Computed values

Q: What does HSE06 give for tetragonal InRh2Mn [P4/mmm] (+2% (001) biaxial strain)?
A: The magnetic moment per atom is 1.23 Bohr magnetons per atom.

Experiment gives unstrained SnWO4 (β, cubic, P213) a band gap of 2.6 eV.
Q: What does MS2 give for orthorhombic SnWO4 [Pnna] (shear strain of +3.6% between the [010] and [001] directions)?
A: The calculated direct band gap is 1.391 eV.

Q: What does HSE06 give for tetragonal NbMoHf [P4/nmm] (remark: doubtful: it includes the strain energy of another functional's geometry)?
A: The formation energy per atom is -0.04 eV/atom.

Task: estimate the TPSS result for orthorhombic HfZnCuLiS4 [P222] (under uniaxial strain of +2% in the [010] direction, other dimensions fixed).
Answer: CBM effective mass 0.52 m₀

Measurements on SiC (alpha, wurtzite, P63mc) find an electron mass of 0.6 m_e (300 K).
Q: What does r²SCAN give for 10H-carborundum [P3m1]?
A: The CBM effective mass is 0.47 m₀.

Q: What does HSE06+BSE give for Sr2AlNbO6 [Fm-3m]?
A: The binding energy of the lowest Q = 0 exciton is 0.968 eV and the n at 589 nm including e–h interaction is 2.124.

Q: What does r2SCAN+D3(BJ) give for WMo3S6Se2 [Imm2]?
A: The lattice parameter a is 3.204 Å, the unit-cell parameter b is 25.08 Å, the unit cell dimension c is 5.543 Å, the density is 6.131 g/cc, the mean nearest-neighbour distance is 2.420 Å and the smallest first-neighbour distance of sulfur is 2.387 Å.

Task: estimate the r²SCAN result for LiSc2BiO6 [R3] (R3 order with 25% unlike pairs).
Answer: configurational energy relative to the ordered R3 structure containing 100% unlike pairs -15.37 meV per atom

Q: What does LDA give for cubic CrInCs2Cl6 [Fm-3m] (remark: not the ground state)?
A: The volume is 27.0 Å³/atom.

Task: estimate the MACE-MPA-0 (machine-learned potential) result for Rh3Ni5 [I-4m2].
Answer: min. optical phonon freq. at Γ (imag. as negative) 121.3 cm⁻¹

Q: What does MACE-MPA-0 (machine-learned potential) give for tetragonal LiRu5Hf4 [P4/mmm] (lattice fixed to that of Hf4Ru5Zn)?
A: The C44 is 60.46 GPa, the ν_VRH is 0.277, the vL (polycrystal) is 4.532 km s⁻¹, the polycrystalline transverse sound velocity is 2.517 km s⁻¹ and the Debye temperature (elastic) is 328.4 K.

Task: estimate the BLYP result for NaBiPb2O6 [P4mm].
Answer: volume 17.9 Å³/atom

Task: estimate the WC result for orthorhombic FeSc3O6 [Cmc21] (treated as non-magnetic) (remark: doubtful: it includes the strain energy of another functional's geometry).
Answer: energy relative to the ferromagnetically initialized state 1786 meV per Fe atom

Task: estimate the r²SCAN result for rhombohedral Pb2STe [R3m].
Answer: volume 30.5 Å³/atom

Q: What does rVV10 give for triclinic C4H20B4I2N2O6 [P-1] (pressurized to 3 GPa) (remark: doubtful)?
A: The hole effective mass (harmonic mean over directions) is 7.326 m₀.

Q: What does PBEsol give for orthorhombic Pt4CoFe5 [Cmmm] (lattice fixed to that of Fe5CoNi4) (remark: doubtful)?
A: The electronic density of states near the Fermi level (within about 0.2 eV) is 1.090 states/eV per atom and the spin polarization ratio near the Fermi energy is 21.79 %.

Task: estimate the PET-OMAD-S (machine-learned potential) result for trigonal MoW9Ta2 [P-3m1].
Answer: volume 15.9 Å³/atom

Task: estimate the HSE06 result for monoclinic SnIr [P21/c].
Answer: electronic density of states near the Fermi level (within about 0.2 eV) 0.088 states/eV per atom

Task: estimate the r2SCAN-L result for Mg2STe [Pmc21].
Answer: formation energy per atom -1.27 eV/atom

Measurements on CdAs2 (tetragonal, I4122) find a formation enthalpy of -17.5 kJ/mol, or -0.0605 eV/atom (298 K).
Q: What does LAK give for orthorhombic cadmium diarsenide [Pna21] (remark: doubtful: it includes the strain energy of another functional's geometry)?
A: The formation energy per atom is -0.18 eV/atom.

Task: estimate the SCAN result for tetragonal Al6PtCoRu4 [P4/mmm] (+0.5% (001) biaxial strain).
Answer: electronic density of states near the Fermi level (within about 0.4 eV) 0.561 states/eV per atom

Task: estimate the M05-2X result for monoclinic Mg2SiGeP2As2 [C2] (C2-type order, 50% pairs of dissimilar atoms).
Answer: calculated band gap 3.92 eV

Task: estimate the LDA result for tetragonal Sn4Nb [I-42m].
Answer: electronic density of states near the Fermi level (within about 0.4 eV) 0.513 states/eV per atom

Task: estimate the PBEsol result for orthorhombic MnZnBaO4 [Fmm2] (remark: doubtful: it relaxed to a cell whose proportions differ from the given one's by over 8%).
Answer: hole effective mass (harmonic mean over directions) 1.648 m₀ and maximum atom-resolved spin moment 2.559 μB